Sc6Ni5Ir in Cmmm by DFT-r2SCAN → ε_2 at 3 eV excluding the intraband (Drude) term 10, ε_2 at 5 eV excluding the intraband (Drude) term 10
CaIr2GeSi in I4mm, tetragonal by DFT-r2SCAN → ε_2 at 0.5 eV excluding the intraband (Drude) term 11, ε_2 at 0.75 eV excluding the intraband (Drude) term 13, ε_2 at 1 eV excluding the intraband (Drude) term 19, ε_2 at 1.25 eV excluding the intraband (Drude) term 18, ε_2 at 1.5 eV excluding the intraband (Drude) term 14, ε_2 at 2 eV excluding the intraband (Drude) term 14
Mn-W-Al compound Mn2WAl in P4/mmm, tetragonal by DFT-r2SCAN → ε_2 at 3 eV excluding the intraband (Drude) term 18, ε_2 at 5 eV excluding the intraband (Drude) term 10
La-Ir-Al compound La2Ir7Al12 in P-6, hexagonal by DFT-r2SCAN → ε_2 at 3 eV excluding the intraband (Drude) term 15, ε_2 at 5 eV excluding the intraband (Drude) term 9.9
YZrZn17 in R3m by DFT-r2SCAN → ε_2 at 3 eV excluding the intraband (Drude) term 28, ε_2 at 5 eV excluding the intraband (Drude) term 5.9
Zr-Al compound ZrAl7 in Fm-3m, cubic by DFT-r2SCAN → ε_2 at 3 eV excluding the intraband (Drude) term 18, ε_2 at 5 eV excluding the intraband (Drude) term 7.3
Ba-Au-Ga compound BaAu3Ga in P4/nmm, tetragonal by DFT-r2SCAN → ε_2 at 3 eV excluding the intraband (Drude) term 12, ε_2 at 5 eV excluding the intraband (Drude) term 5.5
Ba-Rh-Zn-In compound BaRhZnIn2 in P4/mmm, tetragonal by DFT-r2SCAN → ε_2 at 0.5 eV excluding the intraband (Drude) term 4.7, ε_2 at 0.75 eV excluding the intraband (Drude) term 6.0, ε_2 at 1 eV excluding the intraband (Drude) term 11, ε_2 at 1.25 eV excluding the intraband (Drude) term 16, ε_2 at 1.5 eV excluding the intraband (Drude) term 19, ε_2 at 2 eV excluding the intraband (Drude) term 17
Zr-Ir-Zn compound Zr4IrZn in I422, tetragonal by DFT-r2SCAN → ε_2 at 3 eV excluding the intraband (Drude) term 14, ε_2 at 5 eV excluding the intraband (Drude) term 9.3
Pd-Ag-Au compound Pd6AgAu2 in C2/m, monoclinic by DFT-r2SCAN → ε_2 at 3 eV excluding the intraband (Drude) term 10, ε_2 at 5 eV excluding the intraband (Drude) term 5.0
Ca2Au2Al6Si3 in I4mm by DFT-r2SCAN → ε_2 at 0.5 eV excluding the intraband (Drude) term 54, ε_2 at 0.75 eV excluding the intraband (Drude) term 42, ε_2 at 1 eV excluding the intraband (Drude) term 27, ε_2 at 1.25 eV excluding the intraband (Drude) term 27, ε_2 at 1.5 eV excluding the intraband (Drude) term 22, ε_2 at 2 eV excluding the intraband (Drude) term 23
Lu-Ni-Sn compound Lu6Ni2Sn in Immm, orthorhombic by DFT-r2SCAN → ε_2 at 0.5 eV excluding the intraband (Drude) term 79, ε_2 at 0.75 eV excluding the intraband (Drude) term 50, ε_2 at 1 eV excluding the intraband (Drude) term 40, ε_2 at 1.25 eV excluding the intraband (Drude) term 28, ε_2 at 1.5 eV excluding the intraband (Drude) term 24, ε_2 at 2 eV excluding the intraband (Drude) term 19
Ti4SnC2As in P-6m2, hexagonal by DFT-r2SCAN → ε_2 at 3 eV excluding the intraband (Drude) term 16, ε_2 at 5 eV excluding the intraband (Drude) term 12
La2MgNi3P4 (lanthanum magnesium nickel phosphide) in P-4m2, tetragonal by DFT-r2SCAN → ε_2 at 3 eV excluding the intraband (Drude) term 13, ε_2 at 5 eV excluding the intraband (Drude) term 11
antiperovskite Ni3CdN by DFT-r2SCAN → ε_2 at 0.5 eV excluding the intraband (Drude) term 68, ε_2 at 0.75 eV excluding the intraband (Drude) term 17, ε_2 at 1 eV excluding the intraband (Drude) term 12, ε_2 at 1.25 eV excluding the intraband (Drude) term 16, ε_2 at 1.5 eV excluding the intraband (Drude) term 12, ε_2 at 2 eV excluding the intraband (Drude) term 10
PtRhO4 in P2/m by DFT-r2SCAN → ε_2 at 0.5 eV excluding the intraband (Drude) term 10, ε_2 at 0.75 eV excluding the intraband (Drude) term 7.7, ε_2 at 1 eV excluding the intraband (Drude) term 9.5, ε_2 at 1.25 eV excluding the intraband (Drude) term 8.2, ε_2 at 1.5 eV excluding the intraband (Drude) term 6.7, ε_2 at 2 eV excluding the intraband (Drude) term 4.9
Mg-Ni-Zn compound Mg5NiZn4 in P4/mmm, tetragonal by DFT-r2SCAN → ε_2 at 3 eV excluding the intraband (Drude) term 8.4, ε_2 at 5 eV excluding the intraband (Drude) term 2.1
Mg-Ni-Zn compound MgNiZn in Imma, orthorhombic by DFT-r2SCAN → ε_2 at 3 eV excluding the intraband (Drude) term 17, ε_2 at 5 eV excluding the intraband (Drude) term 5.3
Ca-La-Bi compound Ca2LaBi5 in I4/mmm, tetragonal by r²SCAN+rVV10 → ε_2 at 3 eV excluding the intraband (Drude) term 15, ε_2 at 5 eV excluding the intraband (Drude) term 6.3
Sr4As (strontium arsenide) in Pm-3m, cubic by r²SCAN+rVV10 → ε_2 at 3 eV excluding the intraband (Drude) term 4.6, ε_2 at 5 eV excluding the intraband (Drude) term 2.1
ThCr2Si2-type LaPd2As2 by DFT-r2SCAN → ε_2 at 3 eV excluding the intraband (Drude) term 9.5, ε_2 at 5 eV excluding the intraband (Drude) term 7.7
CaAu2Si (calcium gold silicide) in Cmcm, orthorhombic by DFT-r2SCAN → ε_2 at 3 eV excluding the intraband (Drude) term 17, ε_2 at 5 eV excluding the intraband (Drude) term 5.8
Sc4Ni2CuGa in R-3m by DFT-r2SCAN → ε_2 at 3 eV excluding the intraband (Drude) term 9.7, ε_2 at 5 eV excluding the intraband (Drude) term 8.7
ordered W0.5Mo0.5B in I41md, tetragonal by DFT-r2SCAN → ε_2 at 0.5 eV excluding the intraband (Drude) term 85, ε_2 at 0.75 eV excluding the intraband (Drude) term 60, ε_2 at 1 eV excluding the intraband (Drude) term 50, ε_2 at 1.25 eV excluding the intraband (Drude) term 42, ε_2 at 1.5 eV excluding the intraband (Drude) term 34, ε_2 at 2 eV excluding the intraband (Drude) term 31